r2SCAN with spin–orbit coupling predicts that hcp Re (remark: not checked against measurements; the lattice has imaginary phonons at 295 K in one or more functionals) has an A_FS (sum of spin-up and spin-down) of 38.6 Å⁻², a ⟨v_F⟩ of 6.42 ×10⁵ m/s and a density of states at the Fermi level of 0.622 states/(eV atom).
PBEsol on HSE06 geometries gives the B–H complex (B_{Si}–H_{i}) in orthorhombic Si2N2O in Cmc2_1 (charge +1, spin 1/2, about C1 symmetry, nucleus: H with 1 N at 1.03 Å, part of the defect, 3.07 Å from the atom with the most spin) a ¹H Fermi contact coupling of 0.35 MHz, a ¹H dipolar hyperfine coupling T (A∥ = a_iso + 2T) of 1.24 MHz and a Voronoi atomic spin population ρ of 0.000 electrons.
a collision-limit estimate on ωB97M(2)//PBE0-D3(BJ) predicts that the gas-phase reaction [InMe2(SH)]2 → 2 InMe2(SH) (remark: not checked against measurements) has a log10 of an upper bound on the high-pressure rate constant in s⁻¹ at 200 °C of 4.7, a log10 of an upper bound on the high-pressure rate constant in s⁻¹ at 300 °C of 7.5 and a log10 of an upper bound on the high-pressure rate constant in s⁻¹ at 400 °C of 9.4.
r2SCAN + Boltzmann transport predicts that CsCl-type RuAl(110) with one adsorbed Ta atom per cell (101 Å² surface cell) (remark: this method missed its lab check on pure metals) has a fraction of drift momentum lost in surface scattering, 1 - p (0 if specular) of 0.629, a thickness-normalized surface resistivity contribution, Δρ·t per surface, thick film, current-direction average of 6.86 μΩ cm nm, a surface-scattering contribution to the resistivity–thickness product per surface, thick-film limit, current along [001] of 2.44 μΩ cm nm, a surface-scattering contribution to the resistivity–thickness product per surface, thick-film limit, current along [1-10] of 11.29 μΩ cm nm, a diffuse-scattering cross-section of a single defect of 21.9 Å² and a ρt (defective) − ρt (clean), scaled to an areal defect density of 1 nm⁻² of 2.39 μΩ cm nm.
a mean-field microkinetic model on rev-vdW-DF2 (worse than guessing on published processes) gives thermal ALD of Al3Sc on Al/Sc-terminated Al3Sc(111) from Sc(Me-amd)Cp2, then AlCl3, then H2 (doses: 10 Pa for 2 s then 100 Pa for 10 s then 100 Pa for 10 s, with 5 s purges, Me-amd: N,N'-dimethylacetamidinate) (remark: this model missed its lab check; the model has no sink for the precursor's carbon, so any that stays limits growth; saturation is unsure, as dense layers rebuild the surface; no growth of Al3Sc, with solid ScN favoured; that may be false, as this functional puts deposition too far uphill; not yet steady) a net GPC (Al, 200 °C) of -0.020 atoms/nm² and a net GPC (Sc, 200 °C) of -0.0065 atoms/nm².
r2SCAN-D4//ωB97X-D3(BJ) gives the gas-phase dissociative ionization e⁻ + GaH(NMe2) → Ga(NMe2) + H⁺ + 2 e⁻ (remark: not checked against measurements) a thermochemical threshold E_th(0 K) of 15.06 eV.
HSE06 gives a vacancy of O next to a vacancy of O in alpha-quartz SiO2 in P3221 (charge +1, spin 1/2, about C1 symmetry, nucleus: Si with 2 O at 1.64 Å and 1 Si at 2.41 Å, with the most spin) (remark: this charge is never the stable one; the isotropic part lacks core polarization) a ²⁹Si isotropic hyperfine coupling constant of -710 MHz and a ²⁹Si anisotropic HFCC A_aniso (A∥ = A_iso + 2A_aniso) of -64.4 MHz.
r2SCAN gives the Li–H complex (Li_{Ga}–H_{i}) in β-Ga2O3 (charge +1, at a 4-fold site of Ga, Cs symmetry, local vibrational mode: the highest of 2 found about its light atoms, mainly a stretch of O-H) (remark: further local modes may be missing) a mode kinetic energy fraction on the defect H of 0.94 and a modal KE fraction (O neighbour, 0.97 Å from defect H) of 0.06.
dielectric-dependent r2SCAN hybrid on r2SCAN geometries predicts that the 90° Lomer dislocation in cubic SiC in F-43m (Burgers vector 1/2⟨110⟩, line along ⟨110⟩, glide plane (001), core structure: 5/7 ring, dipole array with cores 15 Å apart) (remark: not checked against measurements; the crystal between the cell's cores is strongly sheared) has an average dislocation energy per unit length for the carbon and silicon cores, core and elastic terms included of 2.570 eV/Å.
r2SCAN+rVV10 on rescaled rev-vdW-DF2 geometries predicts that C in place of one Si atom in the top plane of the Si-terminated NiSi2(111) surface (C relaxes off the site) (remark: the same calculation in rev-vdW-DF2 missed its lab check on pure metals) has a substitution energy E_subst with CH4 gas minus 2 H2 as the C source and solid Si as the Si sink of 4.73 eV.
r2SCAN+rVV10 on rescaled r2SCAN geometries gives the B–vacancy complex in hexagonal Ru in P6_3/mmc (nearest neighbors of B: 8 Ru) (remark: not checked against measurements) an E_b of interstitial B to the vacancy (no ZPE, E_b > 0 for attraction) of 1.94 eV and a B–vacancy binding energy (relative to interstitial B, positive for attraction, with r2SCAN ZPE correction) of 2.02 eV.
HSE06 on r2SCAN geometries gives an O atom (neighbours In at 2.05 Å (which has 5 O), In at 2.09 Å (5 O), In at 2.17 Å (5 O); 2.78 Å from the defect) at an O vacancy (charge +2; the missing O was bonded to 4 In; nearest metals In at 2.1 Å, In at 2.2 Å, In at 2.9 Å, In at 3.0 Å and In at 3.9 Å) in non-crystalline In2O3 (remark: such values missed their lab check; a learned potential made the glass) a ¹⁷O NMR quadrupolar coupling parameter C_Q of 3.66 MHz and a η_Q of 0.11.